Simulation summary

When B2 SiRu is calculated with revTPSS, the density of states within about 0.2 eV of the Fermi level is 0.112 states/eV per atom.
When Cr₃PdN (Pm3̄m, no. 221) is calculated with DFT (r2SCAN) (remark: doubtful), the density of states within about 0.2 eV of the Fermi level is 1.303 states/eV per atom.
When NbReS₂Se₂ (R3m, no. 160) is calculated with optB88-vdW, the density of states within about 0.2 eV of the Fermi level is 0.734 states/eV per atom.
When VCrS4 (P-6m2) is calculated with optB86b-vdW, the density of states within about 0.2 eV of the Fermi level is 0.323 states/eV per atom, the spin polarisation near the Fermi level is -28.05 % and the largest spin moment on one atom is 0.701 μB.